PBEsol gives W₃CrB₄ (#44) a lowest q = 0 optical phonon frequency ν_opt (minus sign if imaginary) of 126.6 1/cm.
r2SCAN+rVV10 gives a (001)-oriented surface of potassium dithiomolybdate (#15) (4.1 Å thick film) a surface formation energy of 0.25 J/m2.
LDA predicts that Fe substituting for Cu in PdCu4In (F-43m) (1 in 16) (remark: doubtful: it includes the strain energy of another functional's geometry) has a substitution energy of 1.02 eV.
HSE06 gives a (001)-cut slab of BaY₃Ru (≈13-Å-thick layer with the outermost Ba substituted by Ca, indices in the ordered crystal's lattice basis) (remark: doubtful) a work function of 2.95 eV.
PBEsol predicts that a neutral vanadium-on-magnesium antisite (site 2 of 3) in CaMg₆VO₈ (#123) (32-atom cell, chemical potentials of the pure elements) has a formation energy E_f of 2.55 eV.
PBEsol gives a neutral V_{Ca} center in SrCaBi₆ (#123) (supercell of 32 atoms) (remark: doubtful) a D(E) averaged from about 0.4 eV below to about 0.4 eV above EF of 0.517 states/eV per atom.
r²SCAN gives a Ru_{In} center in L12 Ni₃In (substitution level 1/8) a D(E) averaged from about 0.4 eV below to about 0.4 eV above EF of 0.769 states/eV per atom, a spin polarization ratio near the Fermi energy of -36.12 %, a net spin magnetic moment per cell of 9.437 Bohr magnetons and a maximum local spin moment of 1.274 Bohr magnetons.
r²SCAN predicts that V2MoMn (Fm-3m) has a lowest q = 0 optical phonon frequency ν_opt (minus sign if imaginary) of 253.0 1/cm.
vdW-DF gives tin sesquioxide (#148) a heat of formation of -1.56 eV/atom.
r2SCAN+SOC gives the (110) surface of Ta2NbRu (Fm-3m) (11.3 Å film) a surface formation energy of 2.71 J/m2.
v2-sregTM predicts that Rh2In2Sn (P-3m1) has a D(E) averaged from about 0.2 eV below to about 0.2 eV above EF of 0.433 states/eV per atom.
r2SCAN+SOC gives a neutral Ti_{Nb} center in Ti₄NbN₄ (#87) (36-atom cell, chemical potentials of the pure elements) (remark: doubtful: it includes the strain energy of another functional's geometry) a formation energy E_f of -0.86 eV.
PET-OMat-S (machine-learned potential) gives Pb substituting for Sn in stannite Cu2HgSnSe4 (I-42m) (1 in 5) a substitution energy of 0.53 eV.
MVS gives scandium monogermanide (#62) a D(E) averaged from about 0.2 eV below to about 0.2 eV above EF of 0.392 states/eV per atom.
SevenNet-0 (machine-learned potential) predicts that Pd₅Ag₇ (#12) has a bulk modulus of 110 GPa.
OFR2 predicts that a W_{Cu} center in chalcostibite copper antimony disulfide (substitution level 1/8) (remark: doubtful: it includes the strain energy of another functional's geometry) has a substitution energy of 2.17 eV.
HSE06 gives a neutral Al_{La} center in LaY₂AlC (#123) (supercell of 40 atoms) a D(E) averaged from about 0.4 eV below to about 0.4 eV above EF of 0.303 states/eV per atom.
HSE06+D3 predicts that digallium pentatelluride (#36) has a mean atomic volume of 32.6 Å3/atom.
r²SCAN predicts that a neutral V_{Si} center in D03 trimanganese silicide (supercell of 32 atoms) has a mean radial displacement of the defect's first coordination shell (positive outward) of -0.159 Å and a maximum change in position of a host atom of 0.159 Å.
PBEsol gives a (100)-oriented surface of Ba₃Sr₂Pd (#71) (8.7 Å thick film) a work function of 2.51 eV.
SevenNet-l3i5 (machine-learned potential) gives Y4PdCu2Zn (R-3m) a mean atomic volume of 21.8 Å3/atom.
HSE06 gives Cl substituting for O in LaCuO3 (R-3c) (1 in 24) (remark: doubtful: the cells may differ in a second way, such as a distortion that only some of them made, so their differences needn't come from the stated change) a D(E) averaged from about 0.4 eV below to about 0.4 eV above EF of 0.077 states/eV per atom.
r²SCAN gives a Ca_{Na} center in NaLiZnO₂ (#156) (substitution level 1/9) a unit-cell edge length a of 3.299 Å, a lattice constant c of 5.791 Å, an average bond length at the dopant site (9 nearest neighbors) of 2.497 Å and a volume change per atom of 2.031 %.
LDA predicts that Lu₂Rh₅B₄ (#69) has a calculated band gap of 0.00 eV.
r2SCAN+rVV10 gives an In_{Ge} center (site 1 of 3) in La₂Ni₃MnGe₄ (#115) (substitution level 1/16) a substitution energy of 0.80 eV.
AM05 predicts that an Au_{Zn} center (next to 4 Ag and 8 Zn) in Ag₄Zn₅ (#139) (substitution level 1/15) (remark: doubtful) has a D(E) averaged from about 0.4 eV below to about 0.4 eV above EF of 0.252 states/eV per atom.
PBEsol gives Pd₈CuGe₂ (#71) a θD^el of 296.2 K.
PBEsol predicts that Ti₅C₄O (#71) has a heat of formation of -1.34 eV/atom.
LDA predicts that a Cr_{Cu} center in TiCu₂Al (#225) (substitution level 1/16) has a D(E) averaged from about 0.4 eV below to about 0.4 eV above EF of 0.473 states/eV per atom.
HLE17 predicts that Mg₂HgZnS₄ (#156) has a calculated maximum gap around the Fermi energy of 2.020 eV and a calculated energy gap between occupied and unoccupied states of 2.020 eV.
PBEsol gives MoNi₂ (#139) an elastic stiffness c13 of 195.9 GPa, an elastic stiffness c33 of 333.9 GPa, an elastic stiffness c44 of 156.9 GPa, a Voigt-Reuss-Hill Poisson ratio ν_VRH of 0.310, an aggregate compressional wave velocity VP of 6.286 km s⁻¹ and a transverse wave speed cT in a polycrystalline solid of 3.296 km s⁻¹.
r²SCAN gives Ge₇Si₂C₃ (#8) a D(E) averaged from about 0.4 eV below to about 0.4 eV above EF of 0.045 states/eV per atom.